Calculated properties

H-covered Si(100)-(2×1) at 1 ML (one H per dimer atom), reaction Si-H* + Si(nPr)Cl3 → Si-Si(nPr)Cl2* + HCl (ligand exchange on a hydrogen-ended surface), 1.18 nm² cell; transition-state theory on rev-vdW-DF2//r2SCAN+rVV10 (remark: not checked against measurements; another reaction may be faster); log10 of the rate of crossing the barrier in s⁻¹ (from the gas at 1 Torr, per free site, 100 °C) -17.9; log10 of the rate of crossing the barrier in s⁻¹ (from the gas at 1 Torr, per free site, 200 °C) -14.1; log10 of the rate of crossing the barrier in s⁻¹ (from the gas at 1 Torr, per free site, 300 °C) -11.6; log10 of the rate of crossing the barrier in s⁻¹ (from the gas at 1 Torr, per free site, 400 °C) -9.8; log10 of the rate constant of crossing the barrier in s⁻¹ (from the adsorbed state, 100 °C) -9.9; log10 of the rate constant of crossing the barrier in s⁻¹ (from the adsorbed state, 200 °C) -5.1